Crystal	Space group	Case	Theory	Remark	Energy relative to the C2 order with 75% unlike pairs [meV/atom]
GeSiO4	P1	P1 order with 50% unlike pairs	vdW-DF-C09	doubtful: it includes the strain energy of another functional's geometry	-21.34